At the HSE06 level, a vacant O site near the interface of orthorhombic-phase Hf0.5Zr0.5O2(100) on amorphous Al2O3 (1.0 Å into the amorphous Al2O3 from interface 2, at a site bonded to 2 Al + 1 Zr) (remark: one site in one model) shows a net spin magnetic moment in charge state +1 of 1 μ_B, a nearest Al–Al spacing across the vacancy for q = +1 of 3.19 Å and a largest atomic Hirshfeld spin population, on Al, charge state +1 of 0.37 μ_B.

At the HSE06 level, missing O atom with H added, near the boundary of amorphous La2O3 on amorphous SiO2 (2.4 Å into the amorphous La2O3 from interface 1) (remark: one site in one model; the passivant doesn't stay bonded at the defect; its depth differs with its charge) shows a net spin magnetic moment in charge state +3 of 0.00 μ_B, a d(H–O), shortest bond of the H atom, q = +3 of 0.971 Å and an atomic charge of H in the intrinsic atomic orbital basis, charge state +3 of 0.35 e.

At the HSE06 level, substitutional W on an Zn site with added H near the amorphous HfO2/amorphous InGaZn4O7 interface (0.3 Å into the amorphous HfO2 from interface 1) (remark: one site in one model; the passivant doesn't stay bonded at the defect) shows a net spin magnetic moment in charge state +5 of 0.00 μ_B.

According to HSE06, interstitial O near the SiO2/Si0.5Ge0.5(001) interface, with Si0.5Ge0.5 strained to match Si (1.7 Å into the Si0.5Ge0.5 from interface 1, bonded to 2 Si at charge 0, bonded to 3 Si at charge -2) (remark: one site in one model; its depth differs with its charge) has a net spin magnetic moment in charge state -2 of 0.00 μ_B, a d(O–Si), shortest bond of the O atom, q = -2 of 1.827 Å and an atomic charge of O in the intrinsic atomic orbital basis, charge state -2 of -0.92 e.

According to HSE06, interstitial O near the a-HfO2/a-InGa3Zn2O8 interface (0.0 Å into the amorphous HfO2 from interface 2, bonded to 2 O at charge +2, bonded to 2 Hf + 1 In + 1 Zn at charge -2) (remark: one site in one model; the defect moves or rebonds away from this site) has a net spin magnetic moment in charge state -1 of 1 μ_B, a d(O–Zn), shortest bond of the O atom, q = -1 of 1.973 Å, an atomic charge of O in the intrinsic atomic orbital basis, charge state -1 of -0.86 e and a largest atomic Hirshfeld spin population, on O, charge state -1 of 0.70 μ_B.

According to HSE06, C on Si's site near the interface of nitrided SiO2 on the polar faces of 4H-SiC (0.7 Å into the 4H-SiC from interface 1, the Si face, (0001), of 4H-SiC against nitrided SiO2, at a site bonded to 3 C + 1 N) (remark: one site in one model) has a net spin magnetic moment in charge state -1 of 1 μ_B, a shortest bond distance from the C atom, to a neighboring C, charge state -1 of 1.569 Å, an atomic charge of C in the intrinsic atomic orbital basis, charge state -1 of 0.01 e and a largest atomic Hirshfeld spin population, on C, charge state -1 of 0.48 μ_B.

At the HSE06 level, missing O atom with N added, near the boundary of amorphous HfO2 on amorphous In2O3 (6.5 Å into the amorphous In2O3 from interface 1) (remark: one site in one model; the defect moves or rebonds away from this site; its depth differs with its charge) shows a net spin magnetic moment in charge state +5 of 0.00 μ_B, a d(N–O), shortest bond of the N atom, q = +5 of 1.223 Å and an atomic charge of N in the intrinsic atomic orbital basis, charge state +5 of 0.37 e.

According to HSE06, an As dangling bond (backed by three Ga) with O in place of the As near the interface of HfO2 on GaAs(110) (1.1 Å into the GaAs from interface 2, the lower (110) face of GaAs against HfO2) (remark: one site in one model) has a net spin magnetic moment in charge state 0 of 0.00 μ_B, a d(O–Ga), shortest bond of the O atom, q = 0 of 1.911 Å and an atomic charge of O in the intrinsic atomic orbital basis, charge state 0 of -0.77 e.

According to HSE06, an interfacial N dangling bond backed by two Si and one Ga, with H added, in Si3N4 on the polar faces of Al0.25Ga0.75N (1.1 Å into the amorphous Si3N4 from interface 1, the metal face, (0001), of Al0.25Ga0.75N against Si3N4) (remark: one site in one model) has a net spin magnetic moment in charge state 0 of 0.00 μ_B.

At the HSE06 level, missing O atom with H added, near the boundary of amorphous HfO2 on amorphous Al2O3 (0.9 Å into the amorphous Al2O3 from interface 1) (remark: one site in one model; the passivant doesn't stay bonded at the defect; its depth differs with its charge) shows a net spin magnetic moment in charge state +3 of 0.00 μ_B, a d(H–O), shortest bond of the H atom, q = +3 of 0.960 Å and an atomic charge of H in the intrinsic atomic orbital basis, charge state +3 of 0.37 e.

At the HSE06 level, Si-site N complexed with H in the vicinity of the Si(001)–Si4O5N2 interface (7.3 Å into the Si from interface 1) (remark: one site in one model; the passivant doesn't stay bonded at the defect) shows a net spin magnetic moment in charge state 0 of 0.00 μ_B.

According to HSE06, V_Ga near the HfO2/(0001)-oriented GaN interface (0.9 Å into the GaN from interface 1, the Ga face, (0001), of GaN against HfO2, at a site bonded to 3 N + 1 O) (remark: one site in one model) has a net spin magnetic moment in charge state -1 of 2 μ_B, a minimum cross-vacancy O-N distance, q = -1 of 3.42 Å and a largest atomic Hirshfeld spin population, on N, charge state -1 of 0.76 μ_B.

According to HSE06, Ru_W + H adatom pair in a suspended 2H-WSe2 monolayer (remark: the same atoms are lower as another defect; such sites, shapes and spins missed their lab check) has a total spin moment, charge state -1 of 0.0 μ_B, a nearest-neighbour Ru–Se distance in charge state -1 of 2.39 Å, a net Bader charge of Ru in the -1 charge state of 0.20 e, a nearest-neighbour H–Se distance in charge state -1 of 1.50 Å, a height of the H atom above the outermost atomic plane (q = -1) of 1.13 Å and a net Bader charge of H in the -1 charge state of -0.13 e.

At the HSE06 level, O vacancy with 2 added H atoms near the monoclinic HfO2(001)/amorphous SiO2 interface (2.5 Å into the monoclinic HfO2 from interface 1) (remark: one site in one model; the passivant doesn't stay bonded at the defect; its depth differs with its charge) shows a net spin magnetic moment in charge state +3 of 1 μ_B and a largest atomic Hirshfeld spin population, on Hf, charge state +3 of 0.33 μ_B.

At the HSE06 level, an As dangling bond backed by one each of Al, Ga and In, with an S atom added, near the interface of Al2O3 on As-terminated In0.5Ga0.5As(001) (0.8 Å into the In0.5Ga0.5As from interface 2, the lower As-terminated (001) face of In0.5Ga0.5As against Al2O3) (remark: one site in one model; the passivant also bonds to other atoms) shows a net spin magnetic moment in charge state 0 of 1 μ_B, a d(S–Al), shortest bond of the S atom, q = 0 of 2.255 Å, an atomic charge of S in the intrinsic atomic orbital basis, charge state 0 of -0.38 e and a largest atomic Hirshfeld spin population, on As, charge state 0 of 0.69 μ_B.

According to HSE06, a near-interface N vacancy with incorporated F in the Si3N4/Si(001) stack (0.3 Å into the amorphous Si3N4 from interface 1) (remark: one site in one model; the defect moves or rebonds away from this site) has a net spin magnetic moment in charge state +1 of 1 μ_B, a d(F–Si), shortest bond of the F atom, q = +1 of 1.586 Å, an atomic charge of F in the intrinsic atomic orbital basis, charge state +1 of -0.52 e and a largest atomic Hirshfeld spin population, on Si, charge state +1 of 0.39 μ_B.